Computed values

With rev-vdW-DF2, we obtain for HCOOH* → HCOO* + H* on Mo(110) already carrying 5.3 × 10¹⁴ Br adatoms/cm² (periodic surface cell of 1.12 square nanometres) (remark: this method missed its lab check on clean surfaces' barriers; the layer rearranges into a higher form than its reference, and a lower one may exist; any barrier to entering the layer is left out) a transition-state energy referenced to the vapor-phase reactant of -0.57 eV.